With hybrid DFT (HSE06), we obtain for a complex of a zinc substitutional on indium and a zinc substitutional on indium (Zn$_{\mathrm{In}}$–Zn$_{\mathrm{In}}$) in c-indium sesquioxide (remark: the host may rearrange around Zn_In–Zn_In(+2); shallow levels aren't counted) a max. stable charge state of 2 e.

Calculations on a complex of an aluminum substitutional on hafnium and a hydrogen interstitial (Al$_{\mathrm{Hf}}$–H$_{\mathrm{i}}$) in monoclinic hafnium dioxide with hybrid DFT (HSE06) (remark: shallow levels aren't counted) yield a max. stable charge state of 1 e and a most negative stable charge state of -2 e.

Calculations on a complex of a phosphorus substitutional on carbon and a phosphorus substitutional on silicon (P$_{\mathrm{C}}$–P$_{\mathrm{Si}}$) in 4H-carborundum (P6$_3$mc, hexagonal) with hybrid DFT (HSE06) (remark: shallow levels aren't counted) yield a max. stable charge state of 2 e and a most negative stable charge state of 0 e.

Calculations on a complex of substitutional germanium and a nickel interstitial (Ge$_{\mathrm{Si}}$–Ni$_{\mathrm{i}}$) in diamond cubic elemental silicon (Fd$\bar{3}$m, cubic) with hybrid DFT (HSE06) (remark: Ge_Si–Ni_i(+1) is lower with its parts further apart; shallow levels aren't counted) yield a max. stable charge state of 1 e.

Calculations on a complex of a calcium substitutional on gallium and a gallium self-interstitial (Ca$_{\mathrm{Ga}}$–Ga$_{\mathrm{i}}$) in wurtzite gallium(III) nitride (P6$_3$mc, hexagonal) with hybrid DFT (HSE06) (remark: shallow levels aren't counted) yield a max. stable charge state of 2 e and a most negative stable charge state of 0 e.

Calculations on Hf vacancy in HfZrO4 (Pc) (an ordered alloy) with hybrid DFT (HSE06) (remark: v_Hf(0) can rearrange into a lower defect; the host may rearrange around v_Hf(0); v_Hf can rearrange into a lower defect; shallow levels aren't counted) yield a max. stable charge state of 0 e.

With hybrid DFT (HSE06), we obtain for a lithium substitutional on zinc (Li$_{\mathrm{Zn}}$) in B4 zinc(II) oxide (remark: a level of Li_Zn(0) may be missing; Li_Zn probably holds its hole too weakly here; shallow levels aren't counted) a max. stable charge state of 0 e.